double perovskite LiLa₂MoO₆, nitrogen atom occupying an oxygen lattice site (site 2 of 3), 1 in 24
functional: HSE06
remark: doubtful: the cell may not be fully relaxed
doped-site bond distance d_avg, averaged over the 2 nearest neighbours: 2.013 Å

orthorhombic copper(I) dicyanamide in Cmcm, scandium atom occupying a copper lattice site, 1 in 6
functional: r²SCAN+D3(BJ)
doped-site bond distance d_avg, averaged over the 2 nearest neighbours: 2.149 Å
volume change per atom: -10.09 %

tetragonal BaCu₂O₂ in I4₁/amd, boron atom occupying a copper lattice site, 1 in 12
functional: r2SCAN
doped-site bond distance d_avg, averaged over the 2 nearest neighbours: 1.385 Å
volume change per atom: -1.234 %

cubic double perovskite strontium aluminum niobate, chlorine atom occupying an oxygen lattice site, 1 in 24
functional: r2SCAN
doped-site bond distance d_avg, averaged over the 2 nearest neighbours: 2.263 Å
volume change per atom: 3.593 %

cubic Sn₆SiO₈ in F4̄3m, selenium atom occupying a tin lattice site, 8.33% Se
functional: HSE06
remark: doubtful: the cell's symmetry or starting geometry may have kept it from a lower structure
doped-site bond distance d_avg, averaged over the 2 nearest neighbours: 1.797 Å
volume change per atom: -1.071 %

cubic strontium metasilicate in Pm3̄m, sulfur atom occupying an oxygen lattice site, 1 in 24
functional: r2SCAN
doped-site bond distance d_avg, averaged over the 2 nearest neighbours: 2.262 Å
volume change per atom: 8.766 %

pyrochlore indium pyrosilicate, tellurium atom occupying an indium lattice site, 1 in 8
functional: r2SCAN
remark: doubtful: the cells may differ in a second way, such as a distortion that only some of them made, so their differences needn't come from the stated change
doped-site bond distance d_avg, averaged over the 2 nearest neighbours: 2.059 Å

cubic Ba₃Ta₄O₁₂ in Im3̄m, sulfur atom occupying an oxygen lattice site, 8.33% S
functional: r2SCAN
doped-site bond distance d_avg, averaged over the 2 nearest neighbours: 2.367 Å
volume change per atom: 5.265 %